Calculated properties

Compound & Case & Functional & Remark & Result \\
\hline
gas-phase dissociation Ni(allyl)2 → Ni(allyl) + allyl & - & B2GP-PLYP-D3(BJ)//ωB97X-D3(BJ) & not checked against measurements & BDE at 0 K 3.92 eV \\
a-InGaZnO₄ (low density, 5.24 g/cc) & Zn atom (bonded to 5 O; 2.50 Å from the defect) at interstitial H (charge -1; as a hydroxyl; nearest metals Zn at 2.5 Å, In at 2.7 Å, In at 2.9 Å, Zn at 3.0 Å and In at 3.4 Å) & DFT (r2SCAN) & not checked against measurements; a learned potential made the glass; the structure isn't a minimum in HSE06; it may ionize in a larger cell; metals trap two of the electrons, and in HSE06 such forms are almost never as stable as charge +1; without the cell's charged background, about 0.2 eV higher per unit of positive charge; with the core hole its sign may differ & initial-state Zn 1s binding energy relative to the average for zinc in the defect-free film -0.36 eV; initial-state Zn 1s core-level shift (CLS) from the same atom's binding energy in the pristine structure 0.03 eV \\